{"formula": "amorphous HfO₂ surface bearing 6.7 OH groups per nm²", "case": "reaction C6H6O3P* + H* → PhPO3H2 at a full inhibitor layer of phenylphosphonic acid (bound by PhPO3H2 + OH* → PC6H5O3* + H* + H2O; 3.3 per nm²), 1.19 nm² of surface per supercell", "xc": "transition-state theory on rev-vdW-DF2//r²SCAN+rVV10", "remark": "r2SCAN+rVV10 missed its lab check on layers' densities and losses; no saddle was found; one patch of a glass that a learned potential made; the loss may only thin the layer; with estimated vibrations", "base-10 logarithm of the per-site net rate in s⁻¹ at 150 °C, assuming no competing reactions": -25.3, "base-10 logarithm of the per-site net rate in s⁻¹ at 250 °C, assuming no competing reactions": -16.9, "base-10 logarithm of the per-site net rate in s⁻¹ at 350 °C, assuming no competing reactions": -11.3, "base-10 logarithm of the per-site net rate in s⁻¹ at 450 °C, assuming no competing reactions": -7.3}